Computed values

bare Cu(111) as against amorphous SiO2 with 4.1 × 10¹⁴ OH/cm², initial uptake of (cyclopentadienyl)tris(dimethylamido)hafnium after the inhibitor butanethiol (100 Pa; a full layer wherever it stays), precursor gas at 10 Pa; transition-state theory on rev-vdW-DF2//r2SCAN+rVV10 (no better than guessing on published processes) (remark: this method missed its lab check on sticking probabilities; first steps on ideal surfaces, not a film's selectivity; one patch of a glass that a learned potential made; the slab has a lower form; this approach missed its lab check on selectivity; uptake on Cu(111) is rough); log10 uptake rate on Cu(111) minus log10 uptake rate on SiO2 at 150 °C: -36.9; log10 uptake rate on Cu(111) minus log10 uptake rate on SiO2 at 250 °C: -31.6